Calculated properties

SrZn2F7 (Cmmm, orthorhombic); r2SCAN; Zn 3d orbital occupancy per atom 9.8; zinc 3d band centre (filled states only, Fermi level at zero) -3.73 eV; F 2p orbital occupancy per atom 5.7; fluorine 2p band centre (filled states only, Fermi level at zero) -2.19 eV
La2RuAu (P2/m, monoclinic); r2SCAN; hyperbolic spectral bandwidth Δ(ħω) 0.00 eV; mean imaginary part of the interband dielectric function from 800 to 2500 nm 27
Ti5NbBi2 (P-4m2, tetragonal); r2SCAN; net magnetization 0.56 μ_B/atom
MgHfIrPd (F-43m, cubic); r2SCAN; D(E_F) with spin-orbit interaction 0.47 per eV per atom
Y2Au4ZnGa3 (P-4m2); r2SCAN; L* (CIELAB colour) 77; CIE a* 7; b* (CIELAB color) 7; C* 9
KNiFe(PO4)2 (P21/c, monoclinic); HSE06; computed energy gap 3.65 eV
CsFe(SO4)2 (P-3); r2SCAN+U shifted to the HSE06 gap; photon energy at which the direct absorption coefficient reaches 1 μm⁻¹ 3.83 eV; computed absorption onset energy minus bandgap 0.11 eV; photon energy at which the direct absorption coefficient reaches 10 μm⁻¹ 3.91 eV; direct optical absorption coefficient α at λ = 589 nm 0.00 per μm; theoretical maximum power conversion efficiency of a 0.5 μm thick solar cell from direct absorption 0.3 %
C10H10Br2N6O2Zn (P21/m, monoclinic); HSE06; computed minimum direct band gap 3.32 eV; computed band gap including spin-orbit coupling 3.20 eV
Pd3SnO6 (Cmmm, orthorhombic), 119Sn Mössbauer spectrum; r2SCAN; isomer shift (IS) at the Sn site relative to CaSnO3 or SnO2 0.61 mm/s; quadrupole splitting (QS) at the Sn site -0.65 mm/s; electric field gradient V_zz at Sn 7.34 ×10²¹ V/m²; (V_xx − V_yy)/V_zz at the Sn site 0.65
Sc5Cu (C2/m); r2SCAN; Sc 3d PDOS at E_F (states/eV/Sc atom) 0.93; Cu 3d PDOS at E_F (states/eV/Cu atom) 0.16
Na5Sm4Si4O16F (I-4); r2SCAN; in-plane (ab) electron effective mass 0.52 m_0; electron effective mass along c 0.55 m_0
CuSbOSe (Pmc21, orthorhombic); r2SCAN; VB1–VB2 splitting 0.26 eV
BiAuTe2 (R-3m); HSE06; computed band gap including spin-orbit coupling 0.00 eV
Rh3Ir2Pt4 (C2/m, monoclinic); r2SCAN; ε_2^inter(3 eV) 14; ε_2^inter(5 eV) 4.2
FeCo2Ni5 (Pbam); r2SCAN; net magnetization 1.36 T; P(E_F) -68 %
ZrPt2Au (I4/mmm, tetragonal); r2SCAN; ε_1 at 633 nm 12; ε″(633 nm) 24
Cs3RbAu2Sb2 (Pm, monoclinic); r2SCAN+rVV10 shifted to the HSE06 gap; RI (long-wavelength limit) 2.67; optical dielectric constant 7.13; refractive index at a wavelength of 589 nm 3.55; birefringence in the long-wavelength limit 0.491; Δn(589 nm) 1.481; photon energy at which the direct absorption coefficient reaches 1 μm⁻¹ 1.71 eV
Pd5Ag4Zn (P4/mmm); r2SCAN; ε_2^inter(3 eV) 9.9; ε_2^inter(5 eV) 4.6
CoGa2Al6 (Immm, orthorhombic); r2SCAN; nearest-neighbour bond length d(Co–Al) 2.36 angstrom; nearest-neighbour bond length d(Ga–Al) 2.60 angstrom
C4H14O6P2Sn (P21/c, monoclinic); r2SCAN+rVV10 shifted to the HSE06 gap; RI (long-wavelength limit) 1.61; optical dielectric constant 2.59; refractive index at a wavelength of 589 nm 1.62; birefringence in the long-wavelength limit 0.050; Δn(589 nm) 0.053; Abbe value 57
NaAlH3BP2O10 (C2/c); r2SCAN shifted to the HSE06 gap; refractive index at 589 nm at 47° to the c axis 1.57; refractive index for 589 nm light polarised parallel to the b-axis 1.58; refractive index n at 20° from [100] (λ = 589 nm) 1.62
Cs2LiPuCl6 (Fm-3m); r2SCAN+rVV10; net magnetization 0.20 T
PdF2 (Pbca, orthorhombic); r2SCAN; b-axis hole effective mass 3.3 m_0; c-axis hole effective mass 3.7 m_0; effective hole mass parallel to a 5.7 m_0
V2Ni2Rh (C2/m, monoclinic); r2SCAN; stiffness matrix element C44 142 GPa; stiffness matrix element C55 89.7 GPa; stiffness matrix element C66 111 GPa; stiffness matrix element C15 28.0 GPa; stiffness matrix element C25 4.7 GPa; stiffness matrix element C35 -34.6 GPa